[r²SCAN ΔSCF] ordered Hf₀.₅Zr₀.₅O₂ (Pc), point defect F_O, polar orthorhombic phase, Hf and Zr in alternate (001) planes, charge -1, on the O site with 2 Zr at 2.03 to 2.16 Å and 1 Hf at 2.13 Å, atom: O with 2 Zr at 2.08 to 2.21 Å, 2 Hf at 2.10 to 2.61 Å, 1 F at 2.44 Å and 2 O at 2.49 to 2.57 Å, 2.4 Å from the defect (remark: such values missed their lab check): O 1s binding energy shift with respect to the corresponding site in the pristine bulk = -0.21 eV, ΔEB(O 1s) relative to the perfect-crystal O site average = -0.43 eV, O 1s initial-state CLS vs. the equivalent site in defect-free bulk = -0.09 eV, final-state term of the O 1s CLS (referenced to the equivalent site in the defect-free bulk) = -0.12 eV
[r²SCAN with half a core hole] amorphous In-Ga-Zn-O (In:Ga:Zn = 10:1:1), O atom (of a hydroxyl; neighbours In at 2.18 Å (which has 5 O), In at 2.19 Å (5 O); H at 0.982 Å; 0.98 Å from the defect) at interstitial H (charge +1; as a hydroxyl; nearest metals In at 2.6 Å, In at 2.6 Å, In at 3.0 Å, In at 3.1 Å and In at 3.2 Å), broadening of 1 eV, energy axis shifted so the ZnO peak matches experiment (remark: not checked against measurements; a learned potential made the glass; includes a lasting rearrangement of the glass): σ_peak (O K-edge absorption, 1st of 3 peaks) = 0.59 Mb, O K-edge absorption cross section at the 2nd of 3 peaks = 0.88 Mb, O K-edge XANES intensity at the top of peak 3 of 3 (as a cross section) = 1.16 Mb
[B3LYP-D4/C-PCM] second transition state in the aqueous oxidation of the Si-Si bond of Si(SiH3)(OH)F-SiH3 (a cluster model of silicon) by peracetic acid, 3 further explicit waters, etchant at 1 mol/L, multistep oxidation; at this point: Si-O forms, Si-Si breaks and O-O breaks: Si-Si bond distance (bond to the leaving group) = 2.434 Å, magnitude of the imaginary frequency ν‡ = 410 cm-1
[HSE06] Si, point defect Moᵢ, spin magnetic moments of 1 and 0 μB in charge states +1 and 0, respectively (remark: such values missed their lab check): reorganization energy in charge state +1, from the optimized geometry of charge state 0 = 0.08 eV, mean number of phonons emitted (Huang–Rhys factor) on relaxing in charge state +1 from the charge 0 geometry = 3.3, effective vibrational quantum ħΩ at charge +1 along the generalized coordinate Q between charge states +1 and 0 = 25 meV, reorganization energy in charge state 0, from the optimized geometry of charge state +1 = 0.08 eV, mean number of phonons emitted (Huang–Rhys factor) on relaxing in charge state 0 from the charge +1 geometry = 3.1, effective vibrational quantum ħΩ at charge 0 along the generalized coordinate Q between charge states +1 and 0 = 27 meV